Computed values

## (1 1 0) ZnCr4V5 surface in P4/mmm, #123, 6.2 Å thick film
DFT-HSE06 results
remark: doubtful: it includes the strain energy of another functional's geometry
surface energy: 3.1 J/m^2

## (0 0 1) AgYS2 surface in P-421m, #113, 4.1 Å thick film
MS1 results
remark: doubtful: it includes the strain energy of another functional's geometry
surface energy: 0.3 J/m^2

## (11-20) Mn2PbCl6 surface in P-31m, #162, 12.9 Å thick film
r2SCAN+rVV10 results
remark: doubtful: it includes the strain energy of another functional's geometry
surface energy: 0.3 J/m^2

## (11-20) B4PAsSb2 surface in R3m, #160, 7.0 Å thick film
DFT-r2SCAN results
surface energy: 1.2 J/m^2

## (1 1 0) Ag2CaSr surface in P4/mmm, #123, 8.0 Å thick film
DFT-HSE06 results
remark: doubtful: it includes the strain energy of another functional's geometry
surface energy: 0.5 J/m^2

## SnZrS3 in Pnma, (010) surface, 5.5 Å film
SG4 results
remark: doubtful: it includes the strain energy of another functional's geometry
surface energy: 0.5 J/m^2

## (1 1 1) Ga3Mg surface in Pm-3m, #221, 7.2 Å thick film
DFT-HSE06 results
remark: doubtful: it includes the strain energy of another functional's geometry
surface energy: 0.5 J/m^2

## (1 0 0) CoScBN surface in P4/nmm, #129, 4.9 Å thick film
DFT-PBEsol results
surface energy: 2.7 J/m^2

## MgScPd4Ga2 in R-3m, (10-10) surface, 6.4 Å film
optPBE-vdW results
remark: doubtful: it includes the strain energy of another functional's geometry
surface energy: 1.3 J/m^2

## (1 0 0) HgSr2AsSb surface in Cmc21, #36, 4.6 Å thick film
r2SCAN+D3(BJ) results
surface energy: 0.8 J/m^2

## Bi2InS4I in C2/m, (010) surface, 9.8 Å film
DFT-PBEsol results
surface energy: 0.4 J/m^2

## (1 1 0) Mo3W6Nb2 surface in C2/m, #12, 13.2 Å thick film
vdW-DF3-opt1 results
remark: doubtful: it includes the strain energy of another functional's geometry
surface energy: 3.4 J/m^2

## (1 0 0) TiSrO3 surface in P21/m, #11, 10.8 Å thick film
DFT-r2SCAN results
surface energy: 0.9 J/m^2

## (1 1 0) Zn4TiZr5 surface in P4/mmm, #123, 6.9 Å thick film
optB88-vdW results
remark: doubtful: it includes the strain energy of another functional's geometry
surface energy: 1.7 J/m^2

## CaMgLa2 in P4mm, (110) surface, 13.0 Å film
MACE-MPA-0 (machine-learned potential) results
surface energy: 0.6 J/m^2

## BaNi2Ge in R-3m, (11-20) surface, 8.2 Å film
DFT (LDA) results
remark: doubtful: it includes the strain energy of another functional's geometry
surface energy: 1.2 J/m^2

## (1 0 0) Nb2TaGe2 surface in P4/mbm, #127, 10.2 Å thick film
DFT-PBEsol results
surface energy: 2.3 J/m^2

## (1 1 0) PbCa surface in P4/mmm, #123, 20.1 Å thick film
SOGGA results
remark: doubtful: it includes the strain energy of another functional's geometry
surface energy: 0.6 J/m^2

## (1 0 0) Rh3GeBi2 surface in Cmc21, #36, 17.4 Å thick film
r2SCAN+SOC results
remark: doubtful: it includes the strain energy of another functional's geometry
surface energy: 0.7 J/m^2

## TiCo6Si6 in P6/mmm, (10-11) surface, 3.6 Å film
DFT-r2SCAN results
surface energy: 2.0 J/m^2

## (0 0 1) Sn3AsTe2 surface in C2/m, #12, 6.6 Å thick film
DFT (LDA) results
remark: doubtful: it includes the strain energy of another functional's geometry
surface energy: 0.5 J/m^2

## Li2O in P42/mnm, (001) surface, 4.6 Å film
PET-OMAD-S (machine-learned potential) results
surface energy: 1.3 J/m^2

## Sr2MgZn in R3m, (11-20) surface, 4.7 Å film
DFT-r2SCAN results
surface energy: 0.5 J/m^2

## LaAgGa2Al in I-4m2, (100) surface, 4.3 Å film
SG4 results
surface energy: 1.3 J/m^2

## (1 1 0) Ga2Au3Y surface in C2/m, #12, 8.5 Å thick film
DFT-PBEsol results
surface energy: 1.2 J/m^2

## (1 0 1) Y3Ge2 surface in P4/mbm, #127, 7.3 Å thick film
r2SCAN+SOC results
remark: doubtful: it includes the strain energy of another functional's geometry
surface energy: 1.4 J/m^2

## (1 1 0) AlZnMg3 surface in C2/m, #12, 8.3 Å thick film
PET-OMat-S (machine-learned potential) results
surface energy: 0.6 J/m^2

## (1 0 1) Cu4Ni2Ca surface in I4/mmm, #139, 11.3 Å thick film
DFT-HSE06 results
remark: doubtful: it includes the strain energy of another functional's geometry
surface energy: 1.4 J/m^2

## (1 0 1) OsK2O2Cl4 surface in I4/mmm, #139, 16.3 Å thick film
DFT-r2SCAN results
surface energy: 0.1 J/m^2

## (1 1 0) ZnAuPdSc surface in F-43m, #216, 11.3 Å thick film
PET-OMAD-S (machine-learned potential) results
surface energy: 1.2 J/m^2

## (1 0 0) Au3Ge2 surface in P-1, #2, 4.9 Å thick film
BEEF-vdW results
remark: doubtful: it includes the strain energy of another functional's geometry
surface energy: 0.5 J/m^2

## (1 0 1) Ru4MoHf5 surface in P4/mmm, #123, 12.6 Å thick film
DFT-r2SCAN results
surface energy: 2.9 J/m^2